Computed values

Cd3ZnSe3Te (Pm), neutral Se vacancy (site 1 of 3), 32-atom cell
functional: B1WC
calculated widest gap near the Fermi level: 2.064 eV
calculated gap between filled and empty levels: 2.064 eV